Calculated properties

| Crystal | System | Theory | Remark | gas-phase electronic term ΔE‡_gas of the Gibbs energy of activation at 25 °C [kJ mol⁻¹] | Continuum solvation component of the Gibbs free energy barrier at 25 °C [kJ mol⁻¹] | ZPE contribution to ΔG‡ at 25 °C [kJ mol⁻¹] | Thermal correction to ΔH‡ at 25 °C (ZPE not included) [kJ mol⁻¹] | Contribution of the entropy of activation to ΔG‡ at 25 °C (−TΔS‡) [kJ mol⁻¹] |
|---|---|---|---|---|---|---|---|---|
| the aqueous cleavage of the Si-N bond of Si(OH)3-NHSi(OH)3 (a cluster model of silicon nitride) by F⁻ with NH4⁺ | 3 further explicit waters, etchant at 1 mol/L, its parts already together, associative path | ωB97M-V/SMD//B3LYP-D4 | this method missed its lab check; ωB97M-V's Si-N barriers are far below those from measured etch rates | 6.0 | 30.7 | -5.6 | -4.2 | 8.9 |
| HF2⁻ attack on a MoO2(OH)-OMoO2OH cluster representing MoO3 with Mo–O bond rupture in aqueous medium | with 3 extra explicit water molecules and 1 M etchant, route where the new group first attaches to the metal | ωB97M-V/SMD//B3LYP-D4 | this method missed its lab check; a lower path may exist; the metal has fewer neighbors than in many solids, so may react far more easily than its film; the metal may hold too few waters; ωB97M-V's barriers on metals are below measured ones; forms with a further bridge, which can be much lower, were left out | 29.6 | -6.9 | -1.8 | -5.7 | 10.7 |
| aqueous cleavage of the Si-O bond of Si(OH)3-OAs(OH)2 (a cluster model of arsenic-doped oxide) by HF with H3PO4 | microsolvated by 3 additional H2O, c(preassociated etchant) = 1 mol/L, associative path | ωB97M-V/SMD//B3LYP-D4 | this method missed its lab check | -121.3 | 98.3 | 11.3 | -5.9 | 69.9 |
| Hf-N scission by HF2⁻ at an oxidized Hf nitride surface (aqueous, cluster model Hf(OH)3-NHHf(OH)3) | with 3 extra explicit water molecules and 1 M etchant, route where the new group first attaches to the metal | ωB97M-V/SMD//B3LYP-D4 | this method missed its lab check; rough, as its top isn't a saddle; the metal has fewer neighbors than in many solids, so may react far more easily than its film; the metal may hold too few waters; ωB97M-V's barriers on metals are below measured ones; forms with a further bridge, which can be much lower, were left out | 54.9 | 16.0 | -4.0 | 0.0 | -1.6 |
| reaction in which the OH⁻ anion, accompanied by the N(CH3)4⁺ cation, splits the Si–C bond of Si(OSiH3)(OH)2–CH3 (a cluster model of a low-permittivity organosilicate) in water | microsolvated by 3 additional H2O, c(preassociated etchant) = 1 mol/L, associative path | ωB97M-V/SMD//B3LYP-D4 | this method missed its lab check; B3LYP-D4 and ωB97M-V disagree, so the saddle may be misplaced | 159.9 | -21.9 | -8.4 | -0.8 | 2.3 |
| the aqueous cleavage of the Si-N bond of SiF3-N(SiH3)2 (a cluster model of silicon nitride) by acid hydrolysis with H3O⁺ | 1 further explicit water, etchant at 1 mol/L, associative path | ωB97M-V/SMD//B3LYP-D4 | this method missed its lab check; with so few waters the barrier may be far off; ωB97M-V's Si-N barriers are far below those from measured etch rates | 10.9 | 13.8 | 11.1 | -2.9 | 53.5 |
| HCl-driven scission of the Ge–O bond of Ge(GeH3)(OH)2–OGeH3, a cluster model of native germanium oxide, in aqueous solution | microsolvated by 3 additional H2O, c(preassociated etchant) = 1 mol/L, associative path | ωB97M-V/SMD//B3LYP-D4 | this method missed its lab check | -83.0 | 46.6 | 0.6 | 1.3 | 52.0 |
| F⁻-mediated splitting of Y(OH)2(H2O)-OY(OH)2(H2O) (Y2O3 model cluster) at its Y–O bond under aqueous conditions | with 3 extra explicit water molecules and 1 M etchant, route where the new group first attaches to the metal | ωB97M-V/SMD//B3LYP-D4 | this method missed its lab check; rough, as its top isn't a saddle; the metal has fewer neighbors than in many solids, so may react far more easily than its film; the metal may hold too few waters; ωB97M-V's barriers on metals are below measured ones; forms with a further bridge, which can be much lower, were left out | 62.7 | -23.6 | -5.8 | 3.2 | -7.4 |